Computed values

DFT (PBE) run on NiCoSi2(100) (Pmn2_1, No. 31), d_slab = 4.8 Å finished: work function = 4.80 eV
r2SCAN meta-GGA run on In3Y, film, in (111) orientation,, approximately 11 Å thick, with Pb on the outermost In sites finished: work function = 3.69 eV